Computed values

Q: What does r²SCAN + SOC give for holes in BaLa2PdO5 [P4/mbm]?
A: The absolute Seebeck coefficient S(T = 900 K) at doping level N = 1e+18 cm⁻³ is 858 μV K⁻¹, the absolute Seebeck coefficient S(T = 900 K) at doping level N = 1e+19 cm⁻³ is 660 μV K⁻¹, the absolute Seebeck coefficient S(T = 900 K) at doping level N = 1e+20 cm⁻³ is 461 μV K⁻¹ and the absolute Seebeck coefficient S(T = 900 K) at doping level N = 1e+21 cm⁻³ is 264 μV K⁻¹.